At the LDA level, monoclinic Na6SiWO8 (P2) (biaxial ε_∥ = +1%, (100) plane) shows a calculated energy band gap of 2.95 eV. At the r2SCAN level, ZrAg5Sn2 (Pmm2) (+2% biaxial strain in the (100) plane, other dimensions held) shows a calculated energy band gap of 0.00 eV.